Simulation summary

| Compound | System | Method | Remark | Result |
|---|---|---|---|---|
| a-SiO$_{2}$ with CH$_{3}$ bonded to surface Si at 4.1 groups/nm² | surface Si atom (bonded to 2 O and C, and to O of the adsorbate; 1.8 Å below the adsorbate-free surface's top heavy atom) beside reacted MeCHO (turned into C3H7O (with CH3 from the slab, on Si)), coverage 0.69 per nm² | PBEsol ΔSCF on r²SCAN+rVV10 geometries | its lab check passed, but had no case like this; one small patch, and a learned potential made the glass; other products may be lower | Si 2p3/2 XPS binding energy referred to the vacuum level of the surface before adsorption and calibrated to a single measured peak 106.84 eV; ΔE$_{B}$(Si 2p3/2) relative to the substrate line -1.00 eV |
| pristine β-Si$_{3}$N$_{4}$(0001) | surface Si atom (bonded to 3 N, and to O of the adsorbate; 0.3 Å below the adsorbate-free surface's top heavy atom) beside intact adsorbed acetylacetone (enol), coverage 0.67 per nm² | PBEsol ΔSCF on r²SCAN+rVV10 geometries | its lab check passed, but had no case like this; the surface is metastable, as it has a lower form; at best metastable, as a reacted form is lower | Si 2p3/2 XPS binding energy referred to the vacuum level of the surface before adsorption and calibrated to a single measured peak 107.80 eV; ΔE$_{B}$(Si 2p3/2) relative to the substrate line 1.07 eV |
| bare NiSi(010), in the setting Pnma, whose b is the shortest axis | surface Si atom (bonded to Si and 3 Ni, and to 2 O of the adsorbate; 0.6 Å above the adsorbate-free surface's top heavy atom) beside reacted RuO4 (split into O3Ru (on Ni and Si) and O (on Si)), coverage 0.89 per nm² | r²SCAN ΔSCF on r²SCAN+rVV10 geometries | its lab check passed, but had no case like this; the thin slab distorts; the surface is metastable, as it has a lower form; other products may be lower | Fermi-referenced Si 2p3/2 XPS binding energy calibrated to a single measured peak 100.80 eV; ΔE$_{B}$(Si 2p3/2) relative to the substrate line 1.23 eV; Si 2p3/2 initial-state shift vs. the substrate line 0.77 eV; final-state contribution to the Si 2p3/2 core-level shift relative to the substrate peak 0.46 eV |
| Si0.5Ge0.5(100)-(2×1), with one H on each dimer atom | surface Si atom (bonded to 3 Ge, and to Hf of the adsorbate; level with the adsorbate-free surface's top heavy atom) beside the adsorbed product of the step Si-H* + HfCl4 → Si-HfCl3* + HCl, coverage 0.82 per nm² | PBEsol ΔSCF on r²SCAN+rVV10 geometries | its lab check passed, but had no case like this; one random arrangement of the alloy; the product may have lower forms | Si 2p3/2 XPS binding energy referred to the vacuum level of the surface before adsorption and calibrated to a single measured peak 103.82 eV; ΔE$_{B}$(Si 2p3/2) relative to the substrate line -0.27 eV |
| hydroxylated monoclinic ZrO2(-111), with 4.5 bridging OH per nm² | Si atom (in C3H7Cl2Si; bonded to C and 2 Cl, and to 2 O of the surface) of reacted Si(nPr)Cl3 (split into C3H7Cl2Si (on O and Zr) and Cl (on Zr)), coverage 0.75 per nm² | HSE06 ΔSCF on r²SCAN+rVV10 geometries | its lab check passed, but had no case like this; other products may be lower | Si 2p3/2 XPS binding energy referred to the vacuum level of the surface before adsorption and calibrated to a single measured peak 107.41 eV |
| bare (110) face of NiAl | Si atom (bonded to H and N, and to 2 Ni of the surface) of intact adsorbed SiH3(NEt2), coverage 1.08 per nm² | r²SCAN ΔSCF on r²SCAN+rVV10 geometries | its lab check passed, but had no case like this | Fermi-referenced Si 2p3/2 XPS binding energy calibrated to a single measured peak 100.67 eV |
| bare Cu(111) | Si atom (in Cl5Si2; bonded to 3 Cl and Si) of reacted Si2Cl6 (split into Cl5Si2 (on Cu) and Cl (on Cu)), coverage 1.14 per nm² | PBEsol ΔSCF on r²SCAN+rVV10 geometries | its lab check passed, but had no case like this; other products may be lower | Fermi-referenced Si 2p3/2 XPS binding energy calibrated to a single measured peak 101.95 eV |
| adsorbate-free Ru(0001) | Si atom (bonded to 4 Cl) of intact adsorbed SiCl4, coverage 0.99 per nm² | PBEsol ΔSCF on r²SCAN+rVV10 geometries | its lab check passed, but had no case like this; at best metastable, as a reacted form is lower | Fermi-referenced Si 2p3/2 XPS binding energy calibrated to a single measured peak 103.01 eV |
| bare rutile TiO2(110) | Si atom (in C3H9Si; bonded to 3 C, and to O of the surface) of the adsorbed product of the step SiMe3(NMe2) → SiMe3* + NMe2*, coverage 0.87 per nm² | PBEsol ΔSCF on r²SCAN+rVV10 geometries | its lab check passed, but had no case like this; the product may have lower forms | Si 2p3/2 XPS binding energy referred to the vacuum level of the surface before adsorption and calibrated to a single measured peak 106.28 eV |
| H-terminated Si(100)-(2×1) (one H per dimer atom) | surface Si atom (bonded to H and 2 Si, and to C of the adsorbate; 0.1 Å above the adsorbate-free surface's top heavy atom) beside reacted acetic acid (inserted into a surface Si-Si bond), coverage 0.85 per nm² | PBEsol ΔSCF on r²SCAN+rVV10 geometries | other products may be lower | Si 2p3/2 XPS binding energy referred to the vacuum level of the surface before adsorption and calibrated to a single measured peak 104.37 eV; ΔE$_{B}$(Si 2p3/2) relative to the substrate line 0.38 eV |
| a-Al$_{2}$O$_{3}$ functionalized with OH at 7.2 groups/nm² | Si atom (bonded to 2 H, and to O of the surface) of intact adsorbed SiH2, coverage 0.90 per nm² | HSE06 ΔSCF on r²SCAN+rVV10 geometries | its lab check passed, but had no case like this; one small patch, and a learned potential made the glass; the surface is metastable, as it has a lower form; at best metastable, as a reacted form is lower; a bond of the surface opens | Si 2p3/2 XPS binding energy referred to the vacuum level of the surface before adsorption and calibrated to a single measured peak 105.16 eV |
| HfO$_{2}$($\bar{1}$11) (monoclinic, hydroxylated, 2.3 terminal OH nm⁻² + 2.3 bridging OH nm⁻²) | Si atom (bonded to 3 O and C, and to O of the surface) of intact adsorbed Si(nPr)(OMe)3, coverage 0.76 per nm² | r²SCAN ΔSCF on r²SCAN+rVV10 geometries | its lab check passed, but had no case like this | Si 2p3/2 XPS binding energy referred to the vacuum level of the surface before adsorption and calibrated to a single measured peak 107.08 eV |